Calculated properties

Within r²SCAN, oxygen-site fluorine (F_{O}) in alpha-quartz germanium oxide (overall spin moment 0 μB when the defect charge is +1, 1 μB when it is 0) (remark: one charge is never the lowest (negative U); one vibration describes it poorly; from an extrapolated curve; such values missed their lab check) is found to have a S (q = 0, from the q = +1 geometry) of 67. Lanthanum-site chromium (Cr_{La}) in hexagonal lanthanum(III) oxide (overall spin moment 3 μB when the defect charge is 0, 4 μB when it is -1) was studied in r²SCAN (remark: one vibration describes it poorly; such values missed their lab check), where its S (q = 0, from the q = -1 geometry) equals 42, its effective mode energy in charge state 0, one-dimensional 0/-1 configuration coordinate equals 35 meV, its S (q = -1, from the q = 0 geometry) equals 58 and its effective mode energy in charge state -1, one-dimensional 0/-1 configuration coordinate equals 24 meV. The sulfur-fluorine pair (S_{O}–F_{O}) in quartz (silicon dioxide) (space group P3_221, #154) (total magnetization (μB): 1 for q = 0, 0 for q = -1, metastable minimum for q = 0) was studied in HISS (remark: it has rearranged away from the named sites; one charge is never the lowest (negative U); one vibration describes it poorly; such values missed their lab check), where its S (q = 0, from the q = -1 geometry) equals 83, its effective mode energy in charge state 0, one-dimensional 0/-1 configuration coordinate equals 20 meV, its S (q = -1, from the q = 0 geometry) equals 110, its effective mode energy in charge state -1, one-dimensional 0/-1 configuration coordinate equals 31 meV and its full width at half maximum of the emission band at 0 K for hole capture at charge -1 equals 0.50 eV. The hydrogen-silicon pair (H_{i}–Si_{Hf}) in monoclinic hafnium dioxide (space group P2_1/c, #14) (overall spin moment 0 μB when the defect charge is +1, 1 μB when it is 0) was studied in r²SCAN (remark: one charge is never the lowest (negative U); one vibration describes it poorly; such values missed their lab check), where its S (q = +1, from the q = 0 geometry) equals 48, its effective mode energy in charge state +1, one-dimensional +1/0 configuration coordinate equals 54 meV and its effective mode energy in charge state 0, one-dimensional +1/0 configuration coordinate equals 30 meV. The oxygen-phosphorus pair (O_{i}–P_{Si}) in β-silicon nitride (total magnetization (μB): 1 for q = -2, 0 for q = -3, metastable minimum for q = -3) was studied in r²SCAN (remark: one charge is never the lowest (negative U); one vibration describes it poorly; such values missed their lab check), where its S (q = -2, from the q = -3 geometry) equals 48, its effective mode energy in charge state -2, one-dimensional -2/-3 configuration coordinate equals 31 meV, its S (q = -3, from the q = -2 geometry) equals 37, its effective mode energy in charge state -3, one-dimensional -2/-3 configuration coordinate equals 56 meV and its full width at half maximum of the emission band at 0 K for hole capture at charge -3 equals 0.53 eV. Within r²SCAN, zirconium-site nickel (Ni_{Zr}) in monoclinic zirconium oxide (overall spin moment 2 μB when the defect charge is -2, 1 μB when it is -3) (remark: one vibration describes it poorly; one charge would lose its carrier to a band; such values missed their lab check) is found to have a S (q = -2, from the q = -3 geometry) of 54, an effective mode energy in charge state -2, one-dimensional -2/-3 configuration coordinate of 25 meV and an effective mode energy in charge state -3, one-dimensional -2/-3 configuration coordinate of 18 meV. Within r²SCAN, oxygen-site phosphorus (P_{O}) in wurtzite zinc(II) oxide (space group P6_3mc, #186) (overall spin moment 0 μB when the defect charge is +1, 1 μB when it is 0) (remark: one charge is never the lowest (negative U); the spin is unsure; a lower electronic state was found; one vibration describes it poorly; from an extrapolated curve; such values missed their lab check) is found to have a S (q = 0, from the q = +1 geometry) of 79. Within DD-r2SCAN, Si on C's site next to interstitial H in 4H-SiC (space group P63mc) (on the hexagonal site of C, net spin 0 μB at charge +1 and 1 μB at charge 0, in a metastable form at charge +1) (remark: one charge is never the lowest (negative U); one vibration describes it poorly; from an extrapolated curve; such values missed their lab check) is found to have a S (q = 0, from the q = +1 geometry) of 16. N on O's site in HfZrO4 (space group Pc) (on the O site with 2 Hf + 1 Zr neighbours at a mean 2.11 Å, net spin 0 μB at charge +1 and 1 μB at charge 0) was studied in r²SCAN (remark: a lower electronic state was found; one charge is never the lowest (negative U); one vibration describes it poorly; such values missed their lab check), where its S (q = +1, from the q = 0 geometry) equals 28, its effective mode energy in charge state +1, one-dimensional +1/0 configuration coordinate equals 52 meV and its effective mode energy in charge state 0, one-dimensional +1/0 configuration coordinate equals 36 meV.